Simulation summary

We ran DFT-PBEsol on a (0 1 0)-oriented surface of RbHgF₂Br (space group P2₁/m) (7.3 Å film) and found that its surface formation energy is 0.14 J/m^2.
When a (0 1 0)-oriented surface of YBiO₄ (space group C2/c) (11.0 Å film) is calculated with vdW-DF3-opt2 (remark: doubtful: it includes the strain energy of another functional's geometry), the surface formation energy is 1.45 J/m^2.
When the (010) surface of Rh2O3 (space group Pbcn) (10.3 Å film) is calculated with DFT-PBEsol, the surface formation energy is 1.83 J/m^2.
When a (0 1 0)-oriented surface of Hf₃PTe₃ (space group P2₁/m) (7.6 Å film) is calculated with DFT-r2SCAN, the surface formation energy is 0.96 J/m^2.
We ran DFT-r2SCAN on a (1 0 0)-oriented surface of Sc₂Cu₂Zn₃ (space group C2/m) (8.3 Å film) and found that its surface formation energy is 1.45 J/m^2.
When a (1 1 0)-oriented surface of Mo₂Pd₃ (space group I4/mmm) (7.7 Å film) is calculated with DFT-r2SCAN, the surface formation energy is 2.22 J/m^2.
We ran PET-OMat-S (machine-learned potential) on a (1 0 0)-oriented surface of Ti₂NbAl₅ (space group I4/mmm) (5.9 Å film) and found that its surface formation energy is 1.62 J/m^2.
We ran BLYP on a (0 1 0)-oriented surface of Ag₇Zn₂Ga₂ (space group Imm2) (11.7 Å film) (remark: doubtful: it includes the strain energy of another functional's geometry) and found that its surface formation energy is 0.40 J/m^2.
When a (112̄0)-oriented surface of Cd₂HgSSe₂ (space group P3m1) (8.5 Å film) is calculated with DFT-HSE06, the surface formation energy is 0.26 J/m^2.
When the (11-20) surface of Ba2PdGe (space group R3m) (9.0 Å film) is calculated with DFT-HSE06 (remark: doubtful: it includes the strain energy of another functional's geometry), the surface formation energy is 0.54 J/m^2.
We ran DFT-r2SCAN on a (0 1 0)-oriented surface of Ti₄In (space group Immm) (5.8 Å film) and found that its surface formation energy is 1.91 J/m^2.
We ran DFT-PBEsol on the (010) surface of AuAsTe (space group P-1) (10.7 Å film) and found that its surface formation energy is 0.17 J/m^2.